DFT results

r2SCAN run on Mg4 Ni5 Sb4 in R3m finished: electron occupation of the 3d subshell per nickel atom = 9.1, centre of gravity of the occupied Ni 3d states with respect to the Fermi energy = -1.86 eV, electron occupation of the 5s subshell per antimony atom = 1.7, centre of gravity of the occupied Sb 5s states with respect to the Fermi energy = -10.16 eV, electron occupation of the 5p subshell per antimony atom = 4.2, centre of gravity of the occupied Sb 5p states with respect to the Fermi energy = -3.81 eV
r2SCAN run on Ga5 In7 in Pmm2 finished: electron occupation of the 5s subshell per indium atom = 1.2, centre of gravity of the occupied In 5s states with respect to the Fermi energy = -4.55 eV, electron occupation of the 5p subshell per indium atom = 1.7, centre of gravity of the occupied In 5p states with respect to the Fermi energy = -3.95 eV, electron occupation of the 4s subshell per gallium atom = 1.3, centre of gravity of the occupied Ga 4s states with respect to the Fermi energy = -5.09 eV